Computed values

Calculations on tetragonal Sr2TaO4 (space group I4/mmm, No. 139) (+1.5% uniaxial strain along [100]) with WC yield an average DOS within approximately ±0.2 eV of the Fermi level of 0.368 states/eV per atom.
Calculations on trigonal SnPtS3Te (space group P3m1, No. 156) (+1.6% uniaxial strain along [11-20]) with DFT-LDA yield an average DOS within approximately ±0.2 eV of the Fermi level of 0.344 states/eV per atom, a strain energy per atom of 1.240 meV/atom and a tension-positive uniaxial stress of 1.262 GPa.
Calculations on orthorhombic Ta5Mn (space group Cmmm, No. 65) (-4.5% biaxial strain in the (001) plane, other dimensions held) with optB88-vdW yield an average DOS within approximately ±0.2 eV of the Fermi level of 0.896 states/eV per atom.
With DFT-LDA, we obtain for ZnHg2SSe2 (space group P3m1) (at 6 GPa) an average DOS within approximately ±0.2 eV of the Fermi level of 0.393 states/eV per atom.
With GGA-PBEsol, we obtain for Sc3Cu4 (space group I4/mmm) (+0.8% biaxial strain in the (001) plane) an average DOS within approximately ±0.2 eV of the Fermi level of 0.725 states/eV per atom, a spin polarization around the Fermi energy of 37.67 %, a highest spin moment of any atom of 0.204 μB, a strain energy per atom of 0.807 meV/atom and a direction-averaged in-plane stress σip (positive for tension) of 0.932 GPa.
With SG4, we obtain for tetragonal Ti3Ru2Cu (space group P4/mmm, No. 123) (+2.4% uniaxial strain along [001], other dimensions held) an average DOS within approximately ±0.2 eV of the Fermi level of 0.702 states/eV per atom, a strain energy per atom of 5.777 meV/atom and a tension-positive uniaxial stress of 5.737 GPa.
With HSE06 hybrid DFT, we obtain for Pt3GeS4 (space group Pmm2) (on the lattice of Ni3GeS4) an average DOS within approximately ±0.2 eV of the Fermi level of 0.320 states/eV per atom.
Calculations on cubic MgFe3O4 (space group Pm-3m, No. 221) (spins parallel) with WC yield an average DOS within approximately ±0.2 eV of the Fermi level of 0.650 states/eV per atom, a spin polarization around the Fermi energy of -99.38 % and a highest spin moment of any atom of 3.417 μB.
With HSE06 hybrid DFT, we obtain for trigonal YbHg2P2 (space group P-3m1, No. 164) (remark: doubtful) an average DOS within approximately ±0.2 eV of the Fermi level of 0.027 states/eV per atom.
With SCAN, we obtain for rhombohedral Zr3TaC2N2 (space group R-3m, No. 166) an average DOS within approximately ±0.2 eV of the Fermi level of 0.289 states/eV per atom.
With DFT-LDA, we obtain for Sc2Au2Ag3 (space group C2/m) an average DOS within approximately ±0.2 eV of the Fermi level of 0.381 states/eV per atom.
Calculations on tetragonal Mn8Sn (space group I4/mmm, No. 139) with OFR2 yield an average DOS within approximately ±0.2 eV of the Fermi level of 1.097 states/eV per atom.
With GGA-PBEsol, we obtain for tetragonal Ti2FeCu (space group P4/mmm, No. 123) an average DOS within approximately ±0.2 eV of the Fermi level of 0.971 states/eV per atom, a mean Fermi speed of 2.390 10⁵ m/s, a Voigt–Reuss–Hill shear modulus of 50.11 GPa, an E_VRH of 137.1 GPa, a single-crystal elastic constant C11 of 258.3 GPa and a single-crystal elastic constant C12 of 131.5 GPa.
Calculations on tetragonal Ba2OsP2 (space group I4/mmm, No. 139) with r2SCAN meta-GGA yield an average DOS within approximately ±0.2 eV of the Fermi level of 0.437 states/eV per atom, a spin polarization around the Fermi energy of -41.46 % and a highest spin moment of any atom of 0.371 μB.
With HSE06 hybrid DFT, we obtain for cubic AgCu7 (space group Fm-3m, No. 225) an average DOS within approximately ±0.2 eV of the Fermi level of 0.241 states/eV per atom.
In experiments on unstrained Mn4N (perovskite type, Pm-3m), the ordered moment is 3.85 μB (for Mn, Mn(e) site, antiparallel to Mn(f)). With HSE06 hybrid DFT, we obtain for cubic tetramanganese nitride (space group Pm-3m, No. 221) (+1.5% biaxial strain in the (110) plane) an average DOS within approximately ±0.2 eV of the Fermi level of 0.491 states/eV per atom, a spin polarization around the Fermi energy of -28.34 % and a highest spin moment of any atom of 3.945 μB.